DFT results

Formula & Symmetry & Method & Result \\
\hline
TlMgSbI$_6$ & P312, No. 149 & r2SCAN+rVV10 & field gradient Vzz (Sb) -0.32 ×10²¹ V/m²; field gradient's asymmetry (Sb) 0.00; quadrupole coupling size (Sb) 4.23 MHz; highest NQR line (Sb) 1.27 MHz; field gradient Vzz (I) 32.6 ×10²¹ V/m²; field gradient's asymmetry (I) 0.95 \\
UMoO5 & Pcca, orthorhombic & r2SCAN+U & energy above hull 0.0 meV/atom; density 7.02 g/cm³ \\